| Formula | Space group | Case | Method | Remark | Net spin moment of the cell [μB] | Largest spin moment on one atom [μB] |
|---|---|---|---|---|---|---|
| Zn5S4Se | R3m | Li substituting for Zn (site 2 of 5), 5% Li | DFT (PBE) | doubtful: the moment doesn't fit the electron count, so bands are partly filled on this k-mesh | 0.556 | 0.077 |